DFT results

| compound | space group | system | functional | nearest-neighbour distance of Cr in the bulk, charge state 0 [Å] | Lowdin charge of Cr, bulk defect in charge state 0 [e] | Hirshfeld μ(Cr), bulk site, charge state 0 [μ_B] | ΔV_rel (bulk, q = 0) [Å^3] |
|---|---|---|---|---|---|---|---|
| SiC | P63mc, no. 186 | substitutional Cr on the Si site at the C core of the basal 30° Shockley partial dislocation, 4H polytype, Burgers vector 1/3⟨1-100⟩, line along ⟨11-20⟩, glide plane (0001), core structure: glide set, with its core atoms paired along the line, one defect per 12.3 Å of line | r2SCAN meta-GGA | 1.95 | 1.12 | 1.94 | 3.0 |